First-principles data

At the PBEsol ΔSCF on r2SCAN geometries level, a Ti atom (bonded to 5 N at 2.07 to 2.12 Å and 1 O at 2.08 Å; bonded to the added O; 2.2 Å into the electrode from the electrode's outer plane against the amorphous HfO2) at O on N's site (in the electrode's outer plane against the amorphous HfO2) in a stack of a-HfO2/a-SiO2 capacitor with TiN(001) top and bottom electrodes and an extra 1.7 O atoms per nm² (remark: atoms' shifts narrowly missed their lab check; one small model of the interface; the stack has a lower, rebuilt form) shows a Ti 2p BE shift vs. the same atom without the defect of 0.10 eV, an initial-state component of the Ti 2p CLS vs. the same atom in the defect-free cell of 0.15 eV and a core-hole screening contribution to the Ti 2p shift with respect to the same atom in the absence of the defect of -0.05 eV.
According to r2SCAN molecular dynamics, the recoil ejection of Hf from the surface of m-HfO2(-111), bare before treatment, with S on O sites at 6.9 nm⁻² (primary knock-on atom Hf, 1.21 Å deeper than the outermost atom, 5 Hf–S bonds to the slab, directed along the normal toward vacuum, 1.31 nm² cell, 0 K) (remark: not checked against measurements; it passes close to another atom; from the kinematics of one elastic head-on hit from behind, so not a sputtering threshold) has a lowest helium-ion bombardment energy capable of producing the threshold recoil of 183 eV, a lowest neon-ion bombardment energy capable of producing the threshold recoil of 42.9 eV, a lowest argon-ion bombardment energy capable of producing the threshold recoil of 26.2 eV, a lowest krypton-ion bombardment energy capable of producing the threshold recoil of 18.0 eV, a lowest xenon-ion bombardment energy capable of producing the threshold recoil of 16.0 eV and an electron energy at which the maximum energy transfer T_max equals the threshold recoil energy of 740 keV.
At the RPBE//rev-vdW-DF2 level, the reaction SiH3Cl* → SiH3* + Cl* on Si-terminated tetragonal WSi2(112) precovered with 4.0 N(CH3)2 per nm² (1.24 nm² cell) (remark: the barrier may be too high, as the path starts above the reactants' lowest state; the reactant is unbound in this method, so this means little) shows an Ea from the adsorbed reactant of 2.53 eV.
At the r2SCAN+rVV10 level, zincblende GaN with 4.17% of the anion sites occupied by P (no external stress, supercell composition Ga48P2N46) shows an average QTAIM atomic charge of Ga of 1.62 e, an average QTAIM atomic charge of P of -1.08 e and an average QTAIM atomic charge of N of -1.65 e.
According to harmonic transition-state theory on optB88-vdW//rev-vdW-DF2, the surface step Al(CH3)2ClI* + Cu* → Al(CH3)ClI* + Cu(CH3)* on the Al/Cu-terminated (001) surface of η2-CuAl, indexed with axes b < c < a (remark: the same calculation in rev-vdW-DF2 missed its lab check on barriers) has a log10 of the forward reaction rate per site in s⁻¹ at unit coverages and 200 °C of -1.2, a log10 of the forward reaction rate per site in s⁻¹ at unit coverages and 300 °C of 1.1, a log10 of the forward reaction rate per site in s⁻¹ at unit coverages and 400 °C of 2.8 and a 300 °C reverse rate constant per site at unit coverages, log10(k/s⁻¹) of -3.0.
At the RPBE//rev-vdW-DF2 level, the elementary step Ta(CH3OH)(CH3O)3(NH)(ad) → Ta(CH3O)3(NH)(ad) + CH3OH(ad) on ε-TaN(10-11) terminated by N atoms (remark: this method puts whole depositions too far uphill) shows a ΔrE for separately adsorbed species of -0.96 eV.
At the binary-encounter-Bethe (BEB) theory on G0W0 levels//ωB97X-D3(BJ) level, gaseous FeCl2(CO)4 (name: tetracarbonyldichloroiron) (remark: not checked against measurements) shows a 10 eV total electron ionisation (EI) cross-section of 0.0783 Å², a 12 eV total electron ionisation (EI) cross-section of 0.922 Å², a 15 eV total electron ionisation (EI) cross-section of 3.00 Å², a 20 eV total electron ionisation (EI) cross-section of 6.65 Å², a 30 eV total electron ionisation (EI) cross-section of 13.4 Å² and a 50 eV total electron ionisation (EI) cross-section of 19.6 Å².
At the harmonic transition-state theory on optB88-vdW//rev-vdW-DF2 level, the surface reaction Ir(cyclo[CCHCHCHCH])(C2H4)2_ads → Ir(C2H4)2_ads + cyclo[CCHCHCHCH]_ads on Ir(100) (remark: the same calculation in rev-vdW-DF2 missed its lab check on barriers; an adsorbate's ring lies on the surface, and has nearly left its metal) shows a log10 of the forward rate constant in s⁻¹ at 200 °C of 8.0, a log10 of the forward rate constant in s⁻¹ at 300 °C of 8.9 and a log10 of the forward rate constant in s⁻¹ at 400 °C of 9.5.
According to RPBE//rev-vdW-DF2, the reaction Ru(cymene)(tmm)* → Ru(cymene)* + tmm* on Ru(0001) precovered with 7.5 O per nm² (1.59 nm² cell, cymene: p-cymene, tmm: trimethylenemethane) (remark: only an estimate, as no saddle converged; the reactant is unbound in this method, so this means little) has an Ea from the adsorbed reactant of 0.20 eV.
According to PBEsol on HSE06 geometries, Na on Zn's site next to Na on Zn's site in wurtzite ZnO (space group P63mc) (charge -1, spin 1/2, about Cs symmetry, nucleus: O with 3 Zn at 1.92 to 1.93 Å and 1 Na at 2.19 Å, 3.3 Å from the atom with the most spin) (remark: another electronic state than HSE06's) has an isotropic ¹⁷O hyperfine constant A_iso of -2.14 MHz, an anisotropic ¹⁷O hyperfine coupling constant b (A∥ = a + 2b) of -5.77 MHz, an eQV_zz/h at the ¹⁷O nucleus of 3.80 MHz and a ∫(ρ↑ − ρ↓) dV over the atom's Voronoi cell of 0.036 electrons.
At the ωB97M-V//r2SCAN+rVV10 with a CCSD(T) cluster correction level, the reaction O-V(NMe2)3* + H2O + H2O → O-V(NMe2)2(OH)* + HNMe2 + H2O (co-reactant's ligand exchange; following O-H* + V(NMe2)4 → O-V(NMe2)3* + HNMe2; the grafted V is bonded to one O of the surface) on SiO2(101) surface (α-cristobalite) bearing 4.9 OH/nm² as single silanols (1.63 nm² slab cell) (remark: not checked against measurements; the reference surface isn't in its lowest form; the reference surface relaxed to a lower form) shows a coadsorption energy Eco-ads of both molecules before they react, negative if bound of -0.51 eV, a reaction energy ΔE, separated reactants → separated products of 0.03 eV, a pre-desorption reaction energy, from separated reactants to adsorbed products of -1.12 eV and an E(both gaseous products desorbed) − E(both adsorbed) of 1.15 eV.
According to r²SCAN, Fe on Ag's site in Ag (space group Fm-3m) (remark: not checked against measurements) has a solution energy of Fe relative to bulk Fe of 1.22 eV.
At the r2SCAN molecular dynamics level, one impact of a neutral 50 eV Ar atom on self-standing graphene sheet (75° off-normal incidence, aimed along a line 1.77 Å from one top-layer C atom and 1.39 Å from another, substrate temperature 0 K, depths relative to the highest substrate atom, negative above it) (remark: one trajectory, not a mean) shows a potential energy gain after 0.8 fs of -0.03 eV, a potential energy gain after 5 fs of -0.03 eV, a potential energy gain after 9.2 fs of 0.00 eV, a potential energy gain after 13.4 fs of 0.04 eV, a potential energy gain after 17.6 fs of 0.12 eV and a potential energy gain after 21.8 fs of 0.31 eV.
According to r2SCAN+rVV10, the removal of one surface atom as GeS(g) on germanium (100) surface, initially bare with p(2×2) buckled dimers, with 9.4 × 10¹⁴ S atoms/cm² adsorbed (lateral cell area of 1.28 nm²) (remark: not checked against measurements; a rebuilt layer, which a real surface needn't reach; an upper bound) has an E_removal (easiest site found, any ligands from the surface) of 3.02 eV.
According to r2SCAN+rVV10, the ligand transfer Cl* + BBr3 → Br* + BClBr2, which hands Br to a top Cu atom (originally bonded to 3 Cl) on CuCl(110) (lateral cell area of 1.60 nm²) (remark: not checked against measurements; includes a rearrangement after desorption; the ligand ends on another atom; the whole slab distorted, so it may not be the real surface) has an E_des of the gaseous product of 0.02 eV.
According to harmonic transition-state theory on optB88-vdW//rev-vdW-DF2, the dissociation of adsorbed Si2H6 into adsorbed SiH3SiH2 and H on the Cl-covered, Si-terminated Mo3Si(110) surface (8.9 Cl nm⁻²) (simulation cell of 1.35 nm² in the surface plane) (remark: the same calculation in rev-vdW-DF2 missed its lab check on clean surfaces' barriers; the layer rearranges into a higher form than its reference, and a lower one may exist; no saddle, and the path may rise further) has a 300 °C reverse rate constant per site at unit coverages, log10(k/s⁻¹) of 8.4 and a log10 γ (reaction probability per gas-phase collision with the surface, no blocking by the layer, 300 °C) of -12.6.
At the PBEsol (partly with r2SCAN force constants) + T-matrix and Boltzmann transport level, tungsten replacing germanium (WGe) in rutile GeO2 (space group P42/mnm, no. 136) (defect charge +1, spin moment 1 μB, n_def = 1×10²⁰ cm⁻³, scattering by free carriers excluded, direction-averaged) (remark: the same calculation in r2SCAN missed its lab check on dopants that give free carriers; leaves out scattering by the defect's spin or reorientation) shows a phonon thermal conductivity at 300 K with the defect's mass mismatch but unchanged force constants of 35.0 W/m-K.
At the HSE06 on r2SCAN geometries level, an In atom (neighbours O at 2.07, 2.09, 2.11, 2.13 and 2.36 Å; nearest metal In at 3.26 Å; 1.96 Å from the defect) at an O vacancy with one H 3.2 Å away (charge 0; as H on metal; the missing O was bonded to 4 In; the metals nearest to the vacant site are In at 1.9 Å, In at 2.0 Å, In at 2.4 Å, In at 3.8 Å and In at 3.8 Å) in amorphous In-Ga oxide (In:Ga = 3:1) (remark: a learned potential made the glass; it may ionize in a larger cell; this form is never the stable one in HSE06) shows a s-projected atomic spin population (PAW sphere) of 0.018 electrons, a p-electron spin moment of the atom within its PAW sphere of 0.014 electrons and a d contribution to the atomic spin moment inside the PAW sphere of 0.007 electrons.
According to PBEsol on HSE06 geometries, a complex of a silicon vacancy and a substitutional tellurium atom (VSi–TeSi) in Si (charge 0, spin 1, about C3v symmetry, nucleus: Te with 3 Si at 2.60 Å, part of the defect, 3.53 Å from the atom with the most spin) (remark: the ground state is unsure; the isotropic part lacks core polarization; in a test radical the isotropic part was over 25% off the all-electron value) has an isotropic ¹²⁵Te hyperfine coupling a of 89.4 MHz and an anisotropic ¹²⁵Te hyperfine constant b (A∥ = a + 2b) of -2.64 MHz.
At the rev-vdW-DF2 level, the band of the bend of OH bonded to two Zr (the 3rd highest in wavenumber of 4 such; 3 modes per cell) at the reacting site before the step O-H* + SiMe3(NMe2) → O-SiMe3* + HNMe2 on OH-terminated monoclinic ZrO2(001) (7.5 bridging OH nm⁻²) (lateral cell size 1.1 nm²) (remark: such values missed their lab check in r2SCAN+rVV10; less sure, as it couples to atoms that were held) shows an intensity-weighted band center in the harmonic approximation of 562 1/cm.
According to r2SCAN+rVV10, the reaction Si-O + H2 → Si-H + H-O of one molecule with one Si-O bond in amorphous phase of Al2SiO5 (at a typical Si–O–Si linkage of 144°, breaking bond 1.61 Å, target Si bonded to 4 O, leaving O to 2 Si) (remark: not checked against measurements; a learned potential made the glass; the search is unsure in glasses with a metal) has an insertion energy of the intact molecule from the gas phase to a site beside the bond in the empty glass of -0.14 eV.
According to RPBE on rescaled rev-vdW-DF2 geometries, Zr-substituted CoAl(110) (one Al replaced in the terminating Al/Co plane) (remark: the same calculation in rev-vdW-DF2 missed its lab check on pure metals) has a Zr-for-Al substitution energy vs. solid zirconium and aluminum of -0.10 eV and a segregation energy E_seg with respect to the same type of site at a depth of 4.1 Å (negative if this site is favoured) of -0.97 eV.
At the r²SCAN level, Ta at the coincidence interface of Cu(111) with Ti(0001) (one solute atom per 0.66 nm², matched at 4:3 surface cells, rotated by 30°, Ti strained by -0.6% and -0.6%) (remark: this method missed its lab check; an idealized interface, with no sites tried inside the Ti; the conductor would break within itself first) shows a solute-induced change in the work of separation per solute atom in the Rice-Wang model, solute on the Ti side after fracture (negative = embrittling) of 1.51 eV and a segregation-induced change in ideal work of fracture per unit area, solute ending up on the Ti fracture surface of 0.36 J/m2.
According to r2SCAN on an unrelaxed geometry taken from a crystal, gaseous Fe(C17H23)2 (C17H23 has SMILES Cc1ccc(C)[c-]2c(C(C)C)cc(C(C)C)c12) (from the crystal with space group P-1, 4 formula units per primitive cell) has an E(S = 1) − E(S = 0) of 93 kJ/mol and an E(S = 2) − E(S = 0) of 194 kJ/mol.